ScTe [Fm-3m]
functional: r2SCAN+rVV10
formation energy per atom: -1.29 eV atom⁻¹